DFT results

Sr3NiOs2O9 [P-3m1] / r2SCAN+U / nearest neighbours (Os–O) 1.91 Å / nearest neighbours (Ni–O) 2.03 Å / nearest neighbours (Sr–O) 2.72 Å
TiO₂ [I4/mmm, No. 139] / DFT-r2SCAN / formation energy -3.28 eV per atom [experiment: TiO2 (rutile, P42/mnm): formation enthalpy -218 kcal/mol (298 K)]
Ta5W [C2/m] / DFT-r2SCAN / elastic constant (C46) -2.1 GPa
C₁₈H₁₈AuN₆NaO₂S₆ [P1̄, No. 2] / r2SCAN+rVV10 / gap slope with pressure -41.6 meV/GPa / theoretical gap slope with log volume 0.50 eV / theoretical least direct gap slope with log volume 0.50 eV / hydrostatic bulk modulus 12.0 GPa
K2SnAs2 [Ibam] / r2SCAN+rVV10 / distance to the next valence band 0.26 eV
Pu₂NCl₃ [Iba2, No. 45] / r2SCAN+U / sizes of spin moments (with spin-orbit coupling, Pu) 4.14 μB / sizes of spin moments (with spin-orbit coupling, N) 0.11 μB
Mn4CrS8 [R-3m] / DFT-r2SCAN / log moment slope with log volume 0.50 / hydrostatic bulk modulus 58.5 GPa
Cs₃Ge₉N₂H₆ [P2₁/c, No. 14] / DFT-r2SCAN / mean Bader basin volume (Cs) 42.3 Å³ / mean Bader basin volume (Ge) 31.8 Å³ / mean Bader basin volume (N) 20.9 Å³ / mean Bader basin volume (H) 4.5 Å³
PdNiCo₁₄ [Amm2, No. 38] / DFT-r2SCAN / field gradient Vzz (Ni) 0.84 ×10²¹ V/m² / field gradient's asymmetry (Ni) 0.35 / quadrupole coupling size (Ni) 3.28 MHz / highest NQR line (Ni) 1.67 MHz / field gradient Vzz (Pd) 1.43 ×10²¹ V/m² / field gradient's asymmetry (Pd) 0.22
Mo₅Ge₃ [I4/mcm, No. 140] / DFT-r2SCAN / interband ε2 (0.5 eV) 92 / interband ε2 (0.75 eV) 76 / interband ε2 (1 eV) 66 / interband ε2 (1.25 eV) 40 / interband ε2 (1.5 eV) 30 / interband ε2 (2 eV) 26
Ti₂HfCaO₇ [P1̄, No. 2] / DFT-r2SCAN / distance to the next valence band 0.00 eV
LiNaRbBr₃ [C2/m, No. 12] / r2SCAN+rVV10 / electron mass (at 4° from the normal to the ab plane) 0.37 m_e / electron mass (along b) 0.39 m_e / electron mass (at 4° from a) 0.44 m_e
MoLiSiO₄ [Cmcm, No. 63] / r2SCAN+U / energy above hull 0.0 meV/atom / density 4.41 g/cm³
IrCs₄O₄ [C2/m, No. 12] / r2SCAN shifted to the HSE06 gap / theoretical onset above band gap 0.04 eV / onset of direct absorption at 10 per μm 3.88 eV / direct absorption at 589 nm 0.00 per μm / efficiency of an ideal solar cell 0.5 μm thick by direct absorption 8.7 %
MgEuCs₂Sb₂ [P4̄m2, No. 115] / r2SCAN+rVV10 / largest spin moment within a sphere 6.87 μB
Rh₄Ba₂Ge₅ [Cmcm, No. 63] / DFT-r2SCAN / volume 20.3 Å³ per atom
B20 CoSi / DFT-r2SCAN / sunlight absorbed by an opaque piece 54 % / daylight through a 10 nm film 28 % / mean interband ε2 from 800 to 2500 nm 28
γ-WO₃ / DFT-r2SCAN / electron density of states mass 1.5 m_e / effective density of conduction states at 300 K 4.4e+19 per cm³ / distance to the next conduction band 0.00 eV / hole mass 3.0 m_e / hole density of states mass 7.2 m_e / effective density of valence states at 300 K 4.9e+20 per cm³
ThCr2Si2-type TlCo2Se2 [I4/mmm] / DFT-r2SCAN / field gradient Vzz (Tl) -4.35 ×10²¹ V/m² / field gradient's asymmetry (Tl) 0.52 / field gradient Vzz (Co) 8.75 ×10²¹ V/m² / field gradient's asymmetry (Co) 0.35 / quadrupole coupling size (Co) 88.8 MHz / highest NQR line (Co) 18.8 MHz
Ga₃Rh₂Zr₂ [C2/m, No. 12] / DFT-r2SCAN / mean Bader basin volume (Zr) 14.5 Å³ / mean Bader basin volume (Rh) 20.7 Å³ / mean Bader basin volume (Ga) 15.7 Å³
ScEu₂SbO₆ [Fm3̄m, No. 225] / r2SCAN + SOC / spin magnetisation 1.25 T
C8H5BF3IO4 [P-1] / r2SCAN+rVV10 / distance to the next valence band 0.12 eV
In₂AgCaBr₅ [Cmc2₁, No. 36] / r2SCAN+rVV10 / field gradient Vzz (Ag) 8.38 ×10²¹ V/m² / field gradient's asymmetry (Ag) 0.56 / field gradient Vzz (Ca) 0.63 ×10²¹ V/m² / field gradient's asymmetry (Ca) 0.50 / quadrupole coupling size (Ca) 0.623 MHz / highest NQR line (Ca) 0.130 MHz
Ga₅Au₄Y₂ [Fmmm, No. 69] / DFT-r2SCAN / states at Fermi level with spin-orbit coupling 0.31 per eV per atom
NaB₄O₈H₅F₂ [P1̄, No. 2] / DFT-r2SCAN / mean electron effective mass 0.60 electron masses
AuEr [Pm3̄m, No. 221] / DFT-r2SCAN / shear modulus 37.2 GPa / Young's modulus 99.7 GPa / Poisson ratio 0.34 / density 13.7 g/cm³ / hydrostatic bulk modulus 103 GPa / universal anisotropy index 0.01
WAlGe [P3212] / DFT-r2SCAN / electrons per atom (filled shells, Ge 4p) 2.8 / band centre from the Fermi level (filled shells, Ge 4p) -4.30 eV
Au5Zn4Bi [P4/mmm] / DFT-r2SCAN / states at the Fermi level per eV per atom of its element (Au 5d) 0.053 / states at the Fermi level per eV per atom of its element (Zn 3d) 0.005 / states at the Fermi level per eV per atom of its element (Bi 6s) 0.025 / states at the Fermi level per eV per atom of its element (Bi 6p) 0.35
NpCaSr₂O₆ [P2₁/c, No. 14] / DFT-r2SCAN / formation energy -3.31 eV per atom
La2Cu3Ga5 [Ibam] / DFT-r2SCAN / colour CIELAB (L*) 77 / colour CIELAB (a*) 0.00 / colour CIELAB (b*) 2 / colour CIELAB (C*) 2
LaTiO2N [I212121] / r2SCAN shifted to the HSE06 gap / refractive index at 589 nm (along a) 2.86 / refractive index at 589 nm (along b) 3.32 / refractive index at 589 nm (along c) 2.60
Sc2PS [R-3m] / DFT-r2SCAN / field gradient Vzz (S) -0.34 ×10²¹ V/m² / field gradient's asymmetry (S) 0.00 / quadrupole coupling size (S) 0.577 MHz / highest NQR line (S) 0.289 MHz